Simulation summary

[r2SCAN+rVV10] cesium potassium gallium antimonide (Cs6K3GaSb4) (No. 194): one-dimensional rms displacement of Cs atoms at 298 K = 0.175 Å, one-dimensional rms displacement of K atoms at 298 K = 0.170 Å, one-dimensional rms displacement of Ga atoms at 298 K = 0.132 Å, one-dimensional rms displacement of Sb atoms at 298 K = 0.143 Å
[r2SCAN meta-GGA] In7GeIrO8 (No. 216), T = 600 K: median phonon mean free path for heat conduction = 33 nm, median group velocity of heat-carrying phonons = 2.8 km/s, κ-weighted median phonon relaxation time = 13 ps